{"compound": "Sb4SSe2Te3", "space_group": "Cm, #8", "method": "r2SCAN+D3(BJ)", "mean atomic volume [A^3/atom]": 29.5}